Calculated properties

## InY2Zr [#123]
r²SCAN results
unscreened free-carrier plasma energy ħω_p: 3.05 eV
minimum Drude plasma frequency over polarization directions: 2.16 eV
ħω of the lowest plasmon: 13.15 eV
solar-weighted absorptance of an optically thick sample: 45 %
daylight transmission at 10 nm thickness: 25 %
width of the energy range where the principal components of Re ε differ in sign: 0.00 eV

## Mg4TiNb3N8 [R-3m]
r²SCAN results
unscreened free-carrier plasma energy ħω_p: 4.54 eV
minimum Drude plasma frequency over polarization directions: 2.67 eV
ħω of the lowest plasmon: 1.68 eV
photon-energy span of the clear window above the plasmon: 0.35 eV
solar-weighted absorptance of an optically thick sample: 57 %
daylight transmission at 10 nm thickness: 68 %